When a film with its surfaces parallel to the (110) planes of CrMnAl<sub>2</sub> (thickness ~10 Å, Cd replacing the outermost Al atoms) is calculated with r²SCAN, the electron work function is 4.47 eV.
When the (1 0 1) surface of tetragonal RhPdBi<sub>4</sub> (P4/mmm, No. 123) (15.4 Å thick layer) is calculated with HSE12s, the electron work function is 4.24 eV.
When the Cl<sub>S</sub> defect (site 2 of 2) in a sheet of W<sub>3</sub>MoS<sub>4</sub>Te<sub>4</sub> (substitution level 1/12) is calculated with GGA-PBEsol (remark: doubtful), the electron work function is 3.83 eV.
When a film with its surfaces parallel to the (100) planes of Ta<sub>5</sub>Ga<sub>3</sub> (thickness ~10 Å, In replacing the outermost Ga atoms) is calculated with HSE06, the electron work function is 4.26 eV.